Q: What does r2SCAN meta-GGA give for an O atom (bonded to 1 In, 1 Ga and 2 Zn; 2.73 Å from the defect) at an O vacancy holding two H (charge 0; as two H on metals; the missing O was bonded to 3 In and 1 Zn; nearest metals Zn at 1.9 Å, In at 2.2 Å, In at 2.2 Å, In at 2.3 Å and Ga at 3.1 Å) in amorphous InGaZnO4 (cooled at 3 K/ps) (remark: such values missed their lab check; a learned potential made the glass)?
A: The quadrupole coupling C_Q of ¹⁷O is -3.02 MHz and the field-gradient asymmetry η is 0.40.